Calculated properties

Zr3Pd5AuAl3 (Imm2)
functional: r2SCAN+SOC
remark: doubtful: it includes the strain energy of another functional's geometry
mixing enthalpy with respect to Fm-3m ZrAu2Al and Fm-3m ZrPd2Al: -2.347 meV per atom

SnSi3 (P3m1), -3% uniaxial strain along [0001], other dimensions held
functional: PET-OMat-S (machine-learned potential)
strain energy per atom: 10.82 meV per atom
axial stress under uniaxial loading (tensile positive): -4.959 GPa

half-Heusler TiIrAs (F-43m), +0.5% biaxial strain in the (001) plane
functional: LDA
strain energy per atom: 0.411 meV per atom
avg. in-plane stress (+ = tension): 1.092 GPa

Sc2CoRu2Ir (C2/m)
functional: optB86b-vdW
average DOS within approximately ±0.4 eV of the Fermi level: 1.012 states/eV per atom
spin polarization near the Fermi level: -14.22 %
maximum local spin moment: 0.662 Bohr magnetons

PtGaSi (P4/nmm)
functional: SevenNet-0 (machine-learned potential)
remark: doubtful: it relaxed to a cell whose proportions differ from the given one's by over 8%
K_0: 132 GPa

AlB2N3 (Imm2), at 8 GPa
functional: PET-OMAD-S (machine-learned potential)
mean κ_lat (T = 300 K): 156.6 W/(m·K)
average lattice thermal conductivity of the isotopically pure crystal at 300 K: 165.3 W/(m·K)

FeO2 (P42nm), -0.8% uniaxial strain along [100]
functional: r2SCAN
highest Γ-point phonon frequency of the simulation cell: 784.1 cm^-1
maximum local spin moment: 1.708 Bohr magnetons
strain energy per atom: 0.275 meV per atom
axial stress under uniaxial loading (tensile positive): -1.260 GPa

NbAgCu4 (F-43m)
functional: HSE06
formation energy from the elements: 0.17 eV per atom